r2SCAN on HSE06 geometries gives a Ga_Al-Hᵢ pair in wurtzite AlN [P6₃mc] (charge 0, spin 1/2, about Cs symmetry, nucleus: Al with 4 N at 1.90 to 1.92 Å and 1 H at 1.97 Å, 1.97 Å from the atom with the most spin, mean of 2 alike) (remark: this charge is never the stable one; the isotropic part lacks core polarization) an isotropic hyperfine parameter a for ²⁷Al of -10.4 MHz and a ²⁷Al anisotropic hyperfine constant b (A∥ = a + 2b) of 1.14 MHz.
DD-PBE0 on HSE06 geometries predicts that Ga on Al's site next to interstitial H in alpha-Al2O3 [R-3c] (charge 0, spin 1/2, about C3 symmetry, nucleus: Al with 6 O at 1.85 to 1.98 Å, 3.67 Å from the atom with the most spin, mean of 3 alike, the lower in isotropic coupling's size of 2 such) (remark: this charge is never the stable one; the isotropic part lacks core polarization) has an isotropic hyperfine parameter a for ²⁷Al of 1.73 MHz and a ²⁷Al anisotropic hyperfine constant b (A∥ = a + 2b) of 0.56 MHz.